When the reaction O-AlMe(OiPr)* + H2O → O-Al(OH)(OiPr)* + CH4 (co-reactant's ligand exchange; following O-H* + AlMe2(OiPr) → O-AlMe(OiPr)* + CH4; the grafted Al is bonded to one O and one OH of the surface) on α-cristobalite SiO2(101) with single silanols (one OH per surface Si) at 4.9 per nm² (1.63 nm² simulation cell) is calculated with transition-state theory on r2SCAN+rVV10 (remark: this method missed its lab check on barriers; a lower path may exist), the log10 of the rate constant of crossing the barrier in s⁻¹ (from the adsorbed state, 400 °C) is 4.7. We ran transition-state theory on r2SCAN+rVV10 on the reaction SiH3CH3(g) → SiH2CH3* + H* (dissociative adsorption) at the two atoms of one dimer (bare Ge and bare Ge) on clean (001) surface of silicon with 2×1 periodicity (2.36 nm² simulation cell) (remark: this method missed its lab check on barriers) and found that its log10 of the rate constant of crossing the barrier in s⁻¹ (from the adsorbed state, 800 °C) is 9.7 and its log10 of the rate constant of crossing the barrier in s⁻¹ (from the adsorbed state, 1000 °C) is 10.0. We ran transition-state theory on HSE06-D3(BJ)//r2SCAN+rVV10 on the reaction SiHCl(g) → SiHCl* (addition to dangling bonds; the Si atom bridges the two sites) at two neighbouring top atoms (bare C and bare C) on otherwise hydrogen-covered 4H-SiC(000-1) (0.98 nm² simulation cell) (remark: r2SCAN+rVV10 missed its lab check on barriers; a spin crossing wasn't calculated; the saddle may be that of another motion) and found that its log10 of the rate constant of crossing the barrier in s⁻¹ (from the adsorbed state, 1100 °C) is 12.0, its log10 of the rate constant of crossing the barrier in s⁻¹ (from the adsorbed state, 1350 °C) is 12.1 and its log10 of the rate constant of crossing the barrier in s⁻¹ (from the adsorbed state, 1600 °C) is 12.1. We ran transition-state theory on r2SCAN+rVV10 on the etch step *HfF5 + *O + HF(g) + H2O(g) → *HfF5-F + *O-H + H2O(g) (HF splitting its H-F bond over HfF5 and O, with H2O as the proton's relay) on amorphous HfO2 with 6.7 F per nm² (at a site where one Hf atom starts bonded to F at 1.89, F at 2.06, F at 2.09, F at 2.15, F at 2.16, O at 1.96 Å, 1.19 nm² cell) (remark: not checked against measurements; a barrierless path may exist; a higher saddle may lie on the way; a lower path may exist; one patch of a glass that a learned potential made; one site of one small amorphous model; the products lie above the transition state; the saddle may be that of another motion; the surface is metastable, as it has a lower form) and found that its log10 of the rate constant of crossing the barrier in s⁻¹ (from the adsorbed state, 25 °C) is -1.2, its log10 of the rate constant of crossing the barrier in s⁻¹ (from the adsorbed state, 250 °C) is 5.2 and its log10 of the rate constant of crossing the barrier in s⁻¹ (from the adsorbed state, 600 °C) is 8.6. We ran transition-state theory on ωB97M-V//r2SCAN+rVV10 on the reaction MoO2Cl2 → MoO2Cl* + Cl* (dissociative adsorption) on bare wurtzite ZnO(10-10) (1.34 nm² cell) (remark: r2SCAN+rVV10 missed its lab check on barriers; a lower path may exist) and found that its log10 of the rate constant of crossing the barrier in s⁻¹ (from the adsorbed state, 100 °C) is 8.7, its log10 of the rate constant of crossing the barrier in s⁻¹ (from the adsorbed state, 200 °C) is 9.4, its log10 of the rate constant of crossing the barrier in s⁻¹ (from the adsorbed state, 300 °C) is 9.8 and its log10 of the rate constant of crossing the barrier in s⁻¹ (from the adsorbed state, 400 °C) is 10.2. We ran transition-state theory on HSE06-D3(BJ)//r2SCAN+rVV10 on the reaction SiHCl3(g) → SiHCl2* + Cl* (dissociative adsorption) at the two atoms of one dimer (bare Ge and bare Ge) on otherwise H-covered Si0.75Ge0.25(001)-2×1, strained to the lattice of Si (−1.0%) (2.36 nm² cell) (remark: r2SCAN+rVV10 missed its lab check on barriers; one random arrangement of the alloy) and found that its log10 of the rate constant of crossing the barrier in s⁻¹ (from the adsorbed state, 800 °C) is 9.9 and its log10 of the rate constant of crossing the barrier in s⁻¹ (from the adsorbed state, 1000 °C) is 10.2. We ran transition-state theory on r2SCAN+rVV10 on the etch step (*Si)Ge(OH)3 → *Si(OH) + Ge(OH)2(g) (Ge(OH)2 leaving) on Si(111), with one H on each top Si atom (1.15 nm² cell) (remark: this method missed its lab check on barriers) and found that its log10 of the rate constant of crossing the barrier in s⁻¹ (25 °C) is -5.6, its log10 of the rate constant of crossing the barrier in s⁻¹ (250 °C) is 2.1 and its log10 of the rate constant of crossing the barrier in s⁻¹ (600 °C) is 6.2. We ran transition-state theory on HSE06-D3(BJ)//r2SCAN+rVV10 on the reaction O-H* + Hf(NEtMe)4 → O-Hf(NEtMe)3* + HNEtMe (first ligand exchange) on hydroxylated bixbyite In2O3(111) surface with a bridging OH density of 3.4 nm⁻² (1.78 nm² simulation cell) (remark: r2SCAN+rVV10 missed its lab check on barriers; a barrierless path may exist; the products lie above the transition state) and found that its log10 of the rate constant of crossing the barrier in s⁻¹ (from the adsorbed state, 100 °C) is 11.8 and its log10 of the rate constant of crossing the barrier in s⁻¹ (from the adsorbed state, 200 °C) is 12.0. We ran transition-state theory on RPBE//r2SCAN+rVV10 on the reaction BH* → B* + H* (decomposition of an adsorbed fragment; the group's H moves to a surface Ge atom that is two bonds from its site) bridging the two atoms of one dimer (Ge and Ge) on clean Ge(001)-(2×1) apart from the reaction site (2.56 nm² simulation cell) (remark: r2SCAN+rVV10 missed its lab check on barriers) and found that its log10 of the rate constant of crossing the barrier in s⁻¹ (300 °C) is -0.8, its log10 of the rate constant of crossing the barrier in s⁻¹ (400 °C) is 1.3 and its log10 of the rate constant of crossing the barrier in s⁻¹ (500 °C) is 2.9. We ran transition-state theory on ωB97M-V//r2SCAN+rVV10 on the ligand transfer F* + AlCl(CH3)2 → CH3* + AlFCl(CH3), which hands CH3 to the added Al atom (originally bonded to 5 F) on α-AlF3(01-12) decorated with a single added AlF3 unit (in-plane supercell area: 1.92 nm2) (remark: r2SCAN+rVV10 missed its lab check on barriers; a higher saddle may lie on the way; the barrier may be largely the molecule's release from another site; the products lie above the transition state) and found that its log10 of the rate constant of crossing the barrier in s⁻¹ (from the adsorbed state, 150 °C) is -9.8, its log10 of the rate constant of crossing the barrier in s⁻¹ (from the adsorbed state, 250 °C) is -5.4 and its log10 of the rate constant of crossing the barrier in s⁻¹ (from the adsorbed state, 350 °C) is -2.4. When the reaction Sc (adatom) + Ga (top layer) → Sc (top layer) + Ga (adatom) (an adatom's exchange into the top layer) on GaN(11-20) clean surface (1.14 nm² simulation cell) is calculated with transition-state theory on rev-vdW-DF2//r2SCAN+rVV10 (remark: not checked against measurements), the log10 of the rate constant of crossing the barrier in s⁻¹ (from an intermediate, 700 °C) is 12.1, the log10 of the rate constant of crossing the barrier in s⁻¹ (from an intermediate, 900 °C) is 12.2 and the log10 of the rate constant of crossing the barrier in s⁻¹ (from an intermediate, 1100 °C) is 12.2. When the etch step (*N)2(*NH)SiH + HF(g) + H2O(g) → (*N)2(*NH)SiF + H2(g) + H2O(g) (HF replacing H, with H2O as the proton's relay) on β-Si3N4(0001) with NH2 and NH coverages of 6.0 and 6.0 nm⁻² (lateral cell size: 1.50 nm²) is calculated with transition-state theory on rev-vdW-DF2//r2SCAN+rVV10 (remark: r2SCAN+rVV10 missed its lab check on barriers; a higher saddle may lie on the way), the log10 of the rate constant of crossing the barrier in s⁻¹ (from the adsorbed state, 25 °C) is -17.2, the log10 of the rate constant of crossing the barrier in s⁻¹ (from the adsorbed state, 250 °C) is -4.4 and the log10 of the rate constant of crossing the barrier in s⁻¹ (from the adsorbed state, 600 °C) is 2.4. When the reaction PH3(g) → PH2* + H* (dissociative adsorption) at the two atoms of one dimer (bare Si and bare Si) on clean Si(001)-2×1, with one Ga atom just under the site (2.36 nm² cell) is calculated with transition-state theory on RPBE//r2SCAN+rVV10 (remark: r2SCAN+rVV10 missed its lab check on barriers; the adsorbed state is at another site), the log10 of the rate constant of crossing the barrier in s⁻¹ (from the adsorbed state, 400 °C) is 7.9, the log10 of the rate constant of crossing the barrier in s⁻¹ (from the adsorbed state, 600 °C) is 8.9, the log10 of the rate constant of crossing the barrier in s⁻¹ (from the adsorbed state, 800 °C) is 9.6 and the log10 of the rate constant of crossing the barrier in s⁻¹ (from the adsorbed state, 1000 °C) is 10.1. When the reaction Cl* + H* → HCl(g) (recombinative desorption) at neighbouring atoms of two dimers in one row (Si-Cl and Si-H) on otherwise H-covered Si(001)-2×1, with one Sb atom just under the site (2.36 nm² cell) is calculated with transition-state theory on RPBE//r2SCAN+rVV10 (remark: r2SCAN+rVV10 missed its lab check on barriers; the products lie above the transition state), the log10 of the rate constant of crossing the barrier in s⁻¹ (400 °C) is 0.0, the log10 of the rate constant of crossing the barrier in s⁻¹ (600 °C) is 3.1, the log10 of the rate constant of crossing the barrier in s⁻¹ (800 °C) is 5.1 and the log10 of the rate constant of crossing the barrier in s⁻¹ (1000 °C) is 6.4. When the reaction CH3* + H* → CH4(g) (recombinative desorption) at two bonded surface atoms (Ga-CH3 and N-H) on otherwise clean GaN(10-10), strained by −3.0% in its plane (1.24 nm² cell) is calculated with transition-state theory on rev-vdW-DF2//r2SCAN+rVV10 (remark: r2SCAN+rVV10 missed its lab check on barriers), the log10 of the rate constant of crossing the barrier in s⁻¹ (700 °C) is 1.4, the log10 of the rate constant of crossing the barrier in s⁻¹ (900 °C) is 3.4 and the log10 of the rate constant of crossing the barrier in s⁻¹ (1100 °C) is 4.8. We ran transition-state theory on rev-vdW-DF2//r2SCAN+rVV10 on the ligand transfer F* + Hhfac → hfac* + HF, which hands hfac to a top Hf atom (originally bonded to 6 F) on HfF4(100) (1.52 nm² cell) (remark: r2SCAN+rVV10 missed its lab check on barriers; the products lie above the transition state) and found that its log10 of the rate constant of crossing the barrier in s⁻¹ (from the adsorbed state, 150 °C) is 6.9, its log10 of the rate constant of crossing the barrier in s⁻¹ (from the adsorbed state, 250 °C) is 8.0 and its log10 of the rate constant of crossing the barrier in s⁻¹ (from the adsorbed state, 350 °C) is 8.8. When the reaction Te (adatom) + Sb (top layer) → Te (top layer) + Sb (adatom) (an adatom's exchange into the top layer) on clean GaSb(110) (1.58 nm² cell) is calculated with transition-state theory on rev-vdW-DF2//r2SCAN+rVV10 (remark: not checked against measurements; a spin crossing wasn't calculated; a structure isn't fully relaxed; its electronic state is in doubt), the log10 of the rate constant of crossing the barrier in s⁻¹ (from an intermediate, 400 °C) is 6.1, the log10 of the rate constant of crossing the barrier in s⁻¹ (from an intermediate, 550 °C) is 7.3 and the log10 of the rate constant of crossing the barrier in s⁻¹ (from an intermediate, 700 °C) is 8.1. We ran transition-state theory on rev-vdW-DF2//r2SCAN+rVV10 on the reaction N-AlMe2* + H → N-AlMe* + CH4 (ligand's removal by a hydrogen atom; following N-H* + AlMe3 → N-AlMe2* + CH4; the grafted Al is bonded to one N and one NH2 of the surface) on AlN(10-10) with full NH2 coverage of the surface Al sites and full H coverage of the surface N sites (one per site) (0.93 nm² simulation cell) (remark: not checked against measurements) and found that its log10 of the rate constant of crossing the barrier in s⁻¹ (from the adsorbed state, 300 °C) is 6.4 and its log10 of the rate constant of crossing the barrier in s⁻¹ (from the adsorbed state, 400 °C) is 7.4. When the etch step *IrBr2 + *Br → IrBr3(g) (the Ir is an adatom, and takes Br from the terrace) on (111) surface of iridium carrying 3.9 Br per nm² on the terrace (in-plane supercell area: 1.02 nm2) is calculated with transition-state theory on RPBE//r2SCAN+rVV10 (remark: not checked against measurements; a higher saddle may lie on the way; the products lie above the transition state; the saddle may be that of another motion), the log10 of the rate constant of crossing the barrier in s⁻¹ (25 °C) is 10.3, the log10 of the rate constant of crossing the barrier in s⁻¹ (250 °C) is 11.1 and the log10 of the rate constant of crossing the barrier in s⁻¹ (600 °C) is 11.6. We ran transition-state theory on RPBE//r2SCAN+rVV10 on the etch step *AlF + *F → AlF2(g) (the Al is an adatom, and takes F from the terrace) on RuAl(110) with a terrace F coverage of 9.0 nm⁻² (in-plane supercell area: 1.00 nm2) (remark: not checked against measurements; its electronic state is in doubt; r2SCAN+rVV10's magnetism here may be an artefact; the products lie above the transition state) and found that its log10 of the rate constant of crossing the barrier in s⁻¹ (from the start of the path, 25 °C) is 11.8. We ran transition-state theory on rev-vdW-DF2//r2SCAN+rVV10 on the reaction C (adatom) + Si (top layer) → C (top layer) + Si (adatom) (an adatom's exchange into the top layer) on clean Si0.75Ge0.25(001)-(2×1) strained to Si (−1.0%) (2.36 nm² simulation cell) (remark: not checked against measurements; one random arrangement of the alloy) and found that its log10 of the rate constant of crossing the barrier in s⁻¹ (400 °C) is 6.3, its log10 of the rate constant of crossing the barrier in s⁻¹ (600 °C) is 7.9, its log10 of the rate constant of crossing the barrier in s⁻¹ (800 °C) is 8.8 and its log10 of the rate constant of crossing the barrier in s⁻¹ (1000 °C) is 9.5.